Calculated properties

Compound  Space group  Functional  Remark  Result
Hf3ZrO8  I-42m  vdW-DF-cx  doubtful  mh* (harmonic average over directions) 1.273 m₀
Ga4Al3N4As3  Cm  MACE-MPA-0 (machine-learned potential)  doubtful: it relaxed to a cell whose proportions differ from the given one's by over 8%  G_VRH 43.90 GPa; VRH-averaged elastic modulus E 113.8 GPa; Poisson's ratio (Hill) 0.296; empirically estimated Vickers hardness 6.629 GPa; longitudinal wave speed cL in a polycrystal 5.551 km s⁻¹; vt (polycrystal) 2.987 km s⁻¹